Within PBEsol on HSE06 geometries, a vacancy neighboring substitutional Te in c-silicon (charge +1, spin 1/2, about Cs symmetry, nucleus: Si with 3 Si at 2.35 to 2.48 Å, 3.7 Å from the atom with the most spin, mean of 2 alike) is found to have an integrated spin magnetization in the atom's Voronoi volume of 0.032 electrons.

Within r2SCAN on HSE06 geometries, a vacant C site neighboring a Ge dopant on a Si site in 4H-silicon carbide (4H polytype, charge +1, spin 1/2, on the hexagonal site of Si and the quasi-cubic site of C, about Cs symmetry, nucleus: Si with 3 C at 1.84 to 1.89 Å, 3.27 Å from the atom with the most spin) is found to have an integrated spin magnetization in the atom's Voronoi volume of 0.125 electrons.

Within hybrid DFT (HSE06), an interstitial Ir atom in α-quartz silica (charge +1, spin 1, about C2 symmetry, nucleus: Si with 4 O at 1.60 to 1.63 Å, 3.4 Å from the atom with the most spin, mean of 2 alike) is found to have an integrated spin magnetization in the atom's Voronoi volume of 0.001 electrons and an atomic p spin population ρ$_p$ (PAW sphere) of -0.001 electrons.

Within r2SCAN on HSE06 geometries, an interstitial H atom neighboring a Si dopant on a Hf site in monoclinic hafnia in P2$_1$/c (charge 0, spin 1/2, about C1 symmetry, nucleus: Si with 3 O at 1.64 to 1.67 Å, part of the defect and with the most spin) (remark: this charge is never the stable one) is found to have an integrated spin magnetization in the atom's Voronoi volume of 0.379 electrons.